| Crystal | Functional | Remark | Adsorption energy relative to the free atom (negative = bound) [eV] |
|---|---|---|---|
| a single Ru adatom on Cu(100) with Ni in a quarter of its top layer | RPBE | the same calculation in r2SCAN+rVV10 missed its lab check on metal adatoms; the added element's arrangement is assumed | -3.569 |